hexagonal InGaO3 [P6_3/mmc] was studied in r2SCAN (remark: doubtful: the differences between the cells may be largely numerical noise or rounding), where its static dielectric constant equals 11.7.

Within r2SCAN, MgBeHg2Te4 [I-42m] (remark: doubtful) is found to have a static dielectric constant of 14.7.